Computed values

With r²SCAN, we obtain for an O atom (bonded to 1 Ga and 3 Zn at 1.83 to 2.04 Å) in amorphous ternary oxide containing gallium and zinc in a mole ratio of 2 to 1 (pristine structure from quench run 6) (remark: such values missed their lab check; a learned potential made the glass) a ¹⁷O quadrupole coupling constant (C_Q) of -2.57 MHz and an EFG tensor asymmetry of 0.59. With PBEsol on HSE06 geometries, we obtain for Hg on Ga's site in beta-Ga2O3 in C2/m (charge +1, spin 1, on the Ga site with 6 O at a mean 2.00 Å, about Cs symmetry, nucleus: Ga with 6 O at 1.91 to 2.13 Å, 3.19 Å from the atom with the most spin, mean of 2 alike) (remark: the isotropic part lacks core polarization) an A_iso(⁶⁹Ga) of -16.3 MHz and a ⁶⁹Ga anisotropic hyperfine parameter b (A∥ = a + 2b) of -0.14 MHz. Calculations on a freestanding 1.88-nm-thick (001)-oriented thin film of iridium monosilicide in Pnma ([010] transport at 300 K, 24 atomic layers, two Si-terminated surfaces with an as-cut outer Si–Ir interlayer distance of 0.89 Å) with RPBE on rescaled r2SCAN geometries (remark: not checked against measurements) yield a ballistic conductance per unit width of 15.1 G₀/nm, a G_ballistic/A of 0.615 ×10¹⁵ S/m², a ballistic conductance per area normalized to the bulk value of 0.910 and a conductivity normalised by its bulk value at the same constant τ of 0.747. Calculations on an In atom (bonded to 6 O; 3.08 Å from the defect) at interstitial H (charge +1; as a hydroxyl; nearest metals In at 2.7 Å, In at 2.8 Å, Zn at 2.8 Å, In at 2.9 Å and In at 3.1 Å) in amorphous In-Zn oxide (In:Zn = 2:1) with r²SCAN (remark: not checked against measurements; a learned potential made the glass; without the cell's charged background, about 0.2 eV higher per unit of positive charge; with the core hole its sign may differ) yield an In 1s BE shift (initial state only) vs. mean In BE of the defect-free film of 0.24 eV and an In 1s binding energy shift in the initial-state approximation, relative to the same atom without the defect of 0.20 eV. Calculations on SiC (polytype 3C, space group F-43m, dopant Ti, C-site dopant occupancy 3.12%, concentration 1.5×10²¹ cm⁻³) (periodically repeated neutral impurity with 3m point symmetry, at the pure host's r2SCAN lattice constants, SOC not included) with TASK on r2SCAN geometries (remark: not checked against measurements; the conduction band edge is ill-defined) yield a doping-induced energy shift of the bottom level of the split CB edge manifold of -0.942 eV, a spectral weight of the lowest CBM-derived level of 10 %, a conduction band edge shift ΔEc on doping (second-lowest split level) of -0.647 eV, an unfolded spectral weight of the second-lowest component of the split conduction band minimum of 20 %, an energy shift upon doping of the third-lowest level of the split conduction band minimum of 0.193 eV and a w3 of the split conduction band minimum of 53 %. With RPBE on rescaled r2SCAN geometries, we obtain for a free-standing wire, 0.56 nm across and running along [111], of osmium monosilicide in Pm3̄m (10 atoms per unit cell, composition Os₅Si₅) (remark: partly reconstructed from the ideal cut; its moments gain little, and may vanish with more k-points) a highest atom-resolved magnetic moment of 0.64 Bohr magnetons, a lowest site magnetic moment (largest moment taken as positive) of -0.01 Bohr magnetons and a signed sum of atomic magnetic moments in the 10-atom cell of 1.66 Bohr magnetons. With rev-vdW-DF2, we obtain for the reaction Si2H6* → 2 SiH3* on Ni/Si-terminated NiSi(111) precovered with 1.9 (EtCp) per nm² (surface cell area 1.54 nm²) (remark: not checked against measurements) a reaction energy for separately adsorbed reactants and products of -1.37 eV. With BEEF-vdW + harmonic transition-state theory on rescaled rev-vdW-DF2 geometries and vibrations, we obtain for O out-diffusion at the Ru(101̄1) surface (1.5 × 10¹⁴ O atoms/cm², migration from the most favorable site 2.15–4.3 Å deep to the most favorable one no deeper than 2.15 Å) (remark: the same calculation in rev-vdW-DF2 missed its lab check) a rate constant at 200 °C expressed as log₁₀(k/s⁻¹) of 0.2, a rate constant at 300 °C expressed as log₁₀(k/s⁻¹) of 2.5 and a rate constant at 400 °C expressed as log₁₀(k/s⁻¹) of 4.1. Calculations on V_O with 2 added F near the a-HfO₂/a-InGa₃Zn₂O₈ interface (1.4 angstroms inside the InGa₃Zn₂O₈ (amorphous) from interface 1) with HSE (remark: one site in one model; includes a wider rearrangement of the stack; a lower state of another sort isn't counted; a lower structure may be missing; not checked against measurements) yield an E_bind (>0 if bound) with respect to 2 separate F_i at 5.4 Å inside a-InGa₃Zn₂O₈, EF at the a-InGa₃Zn₂O₈ valence-band maximum of 1.25 eV and a binding energy (positive if bound) relative to 2 separate atoms of interstitial F 5.4 Å into the amorphous InGa₃Zn₂O₈, Fermi level at mid-gap of amorphous InGa₃Zn₂O₈ of 1.25 eV. With RPBE-D3//r2SCAN+rVV10, we obtain for HCOOH on fluorinated bixbyite In₂O₃(111) (3.4 bridging F/nm²) (coverage 0.56 per nm², reacted: split into CHO2 (on In) and H (on O), 1 O-H bond opened) (remark: not checked against measurements; other products may be lower) a reactive chemisorption energy, gas-phase reference (negative = exothermic) of -1.32 eV. With GGA-PBEsol, we obtain for boron interstitial at an ⟨a⟩ edge dislocation with {10-10} glide plane in titanium in P6₃/mmc (dislocation with 1/3⟨11-20⟩ Burgers vector on the (11̄00) slip plane, line sense along [0001], supercell length 9.2 Å per defect along the line) a B nearest-neighbour distance at the dislocation core of 2.15 angstrom, a Löwdin atomic charge of B at the dislocation core of -1.08 e, a distance of the lowest-energy site from the dislocation core centre of 6.9 angstrom and a percentage excess in Voronoi volume at its preferred site in the pristine core of 4.0 %. With r2SCAN+rVV10, we obtain for a freestanding ZrO₂ membrane with (111) faces and 5 cation layers, derived from the polar oIII polymorph (Pca2_1) (polar along c, each face carrying 2 H₂O per 46 Å² surface cell) (remark: not checked against measurements; includes the effect of the field from its faces' net charge; it may have no barrier to the lower form; only metastable) a surface excess stress per side of the slab, parallel to the 7.17 Å cell axis (negative if compressive) of 0.05 N/m and a magnitude of the excess shear stress per face along the 7.17 Å cell edge of 0.62 N/m.